{"compound": "fcc Cu(100) with 3.9 nm⁻² of Cl, randomly deposited and then annealed", "system": "mean of 2 realizations, slab cross-section 102 Å²", "method": "r2SCAN", "remark": "the samples are probably one ordered structure", "average interfacial Cu-Cl bond length (added atoms to substrate) [angstrom]": 2.46}